Simulation summary

At the rev-vdW-DF2 level, the band of the Si-H stretch of SiH bonded to three Si (2 modes per cell) at the reacting site before the step N-H* + MoO2Cl2 → N-MoO2Cl* + HCl on NH₂/H-terminated Si(100)-(2×1) (one of each per dimer, all NH₂ on the same side of the dimer row) (1.2 nm² surface cell) shows a mean harmonic wavenumber weighted by IR intensity of 2049 cm^-1.
At the HSE06 on r2SCAN geometries level, an O vacancy (charge +1; the missing O was bonded to 2 Ga and 1 Zn; nearest metals Ga at 1.7 Å, Ga at 1.9 Å, Zn at 2.6 Å, Zn at 2.8 Å and Ga at 3.3 Å) in amorphous Ga-Zn oxide (Ga:Zn = 1:1) (remark: not checked against measurements; a learned potential made the glass; it may ionize in a larger cell; this form is never the stable one in HSE06) shows a square root of the second central moment of the full EPR spectrum due to In, Ga and H hyperfine interactions of 59.5 mT, a second-moment width √M2 of the full In, Ga and H ESR hyperfine envelope omitting the nucleus with the largest share of M2 of 9.7 mT and an effective fraction of the ~160-atom cell over which the spin is delocalised (participation ratio) of 0.043.
According to HSE06, V_C-mediated N_C diffusion in diamond (carbon) (path: the lowest for long-range travel, charge 0) (remark: the same calculation in r2SCAN missed its lab check) has a minimum eigenvalue of ΔPij = Pij(saddle) − ⟨Pij(ground state)⟩, averaged over orientations, P being the elastic dipole tensor (positive for expansion) of -34.2 eV, a second-largest eigenvalue of the migration dipole tensor P_sad − ⟨Pgs⟩, ground state averaged over its orientations, positive sign for dilation of 2.6 eV and a largest principal value of the saddle-point elastic dipole tensor relative to the orientationally averaged ground-state dipole tensor (positive for lattice expansion) of 12.3 eV.
According to LAK on r2SCAN geometries, an In atom (neighbours O at 2.07, 2.08, 2.12, 2.20 and 2.21 Å; nearest metal Zn at 2.89 Å; 4.27 Å from the defect) at interstitial H (charge 0; as H on metal; nearest metals Zn at 1.7 Å, Zn at 1.7 Å, In at 2.8 Å, Zn at 3.0 Å and In at 3.0 Å) in amorphous In-Zn oxide (In:Zn = 1:5) (remark: a learned potential made the glass; the structure isn't a minimum in HSE06; this form is never the stable one in HSE06) has an atomic s spin population ρs in the PAW sphere of -0.001 electrons, a p-electron spin moment of the atom within its PAW sphere of 0.000 electrons and an atomic d spin population ρd within the PAW radius of 0.001 electrons.
At the harmonic transition-state theory on RPBE//rev-vdW-DF2 level, SiF(CH₃)₂(ads) → SiFCH₃(ads) + CH₃(ads) on Ru(0001) shows a log10 of the forward rate constant in s⁻¹ at 200 °C of 10.0, a log10 of the forward rate constant in s⁻¹ at 300 °C of 10.5, a log10 of the forward rate constant in s⁻¹ at 400 °C of 10.8 and a log10 of the backward rate constant in site⁻¹ s⁻¹ at 300 °C and unit coverages of 6.7.
According to transition-state theory on rev-vdW-DF2//r2SCAN+rVV10, the reaction SiH3CH3(g) → SiH2CH3* + H* (dissociative adsorption; SiH2CH3 goes to the Si atom and H to the Ge atom) at the two atoms of one dimer (bare Si and bare Ge) on clean Si0.5Ge0.5(001)-2×1, strained to the lattice of Si (−2.0%) (2.36 nm² cell) (remark: r2SCAN+rVV10 missed its lab check on barriers; one random arrangement of the alloy) has a common logarithm of the barrier-crossing frequency per free site, in s⁻¹, from the gas at 1 Torr and 400 °C of 0.2, a common logarithm of the barrier-crossing frequency per free site, in s⁻¹, from the gas at 1 Torr and 600 °C of 0.6, a common logarithm of the barrier-crossing frequency per free site, in s⁻¹, from the gas at 1 Torr and 800 °C of 1.0, a common logarithm of the barrier-crossing frequency per free site, in s⁻¹, from the gas at 1 Torr and 1000 °C of 1.2, a log10 of the rate constant in s⁻¹ from the adsorbed state at 400 °C of 7.9 and a log10 of the rate constant in s⁻¹ from the adsorbed state at 600 °C of 8.9.
According to CCSD(T)//PBE0-D3(BJ), the gas-phase reaction cyclo[C(CH3)CH2CH2CHCHCH] → cyclo[C(CH3)CHCH2CHCHCH] + H (remark: not checked against measurements) has a ΔH_rxn at 298 K of 322.3 kJ mol⁻¹.
According to ωB97M-V without VV10//ωB97X-D3(BJ), gaseous Mo(CNMe) (name: (methyl isocyanide)molybdenum) (remark: not checked against measurements; a ground state's spin is unsure) has an α_iso (static, electronic) of 16.6 Å^3.
At the r2SCAN on r2SCAN+rVV10 geometries level, the reaction Si-O + HCl → Si-Cl + H-O of one molecule with one Si-O bond in amorphous SiO₂ (OH/Si = 1/6, modeled as Si₃₆O₇₅H₆) (for one representative 1.6 Å Si–O bond, attacked Si coordinated by 4 O, leaving O by 2 Si, Si–O–Si angle 150°) (remark: the same calculation in r2SCAN+rVV10 missed its lab check on reaction energies; the glass is a bond-switching model) shows an energy change on reaction, starting from the free gas and the gas-free glass (negative when favoured) of 0.77 eV.
According to r2SCAN+rVV10, W(CO)6 adsorbed on amorphous Al₂O₃ film surface with an areal OH density of 7.2/nm² (surface cell area 1.11 nm²) (remark: includes a surface proton's move; one patch of a glass that a learned potential made; the slab has a lower form) has a minimum interatomic distance between O of the adsorbed molecule and H of the substrate surface of 2.07 angstrom and a net charge of the adsorbed molecule by Bader charge analysis of -0.04 e.
According to r2SCAN+rVV10, (Ba, F) co-doped anatase TiO₂ (1 Ba_Ti + 2 F_O in 16 f.u.) (fully optimized lattice, most stable atomic arrangement found) (remark: this method missed its lab check; the rutile cell is partly reconstructed; the rutile cell can't hold a distortion that may lower it; these methods wrongly put other TiO2 phases below rutile) has a relative energy (rutile = 0) of -111.5 meV per formula unit.
According to HISS, fluorine interstitial near the heterointerface of an amorphous HfO₂ film on amorphous InGa₃Zn₂O₈ (amorphous HfO₂ side of interface 1, depth 0.1 Å, bound to 1 Hf and 1 Zn in the +1 charge state, 2 Hf and 1 Zn in the -1 state) (remark: one site in one model; the same calculation in HSE06 missed its lab check) has a Hubbard U of the defect level, U_eff, with q = 0 as the middle charge state of -0.07 eV.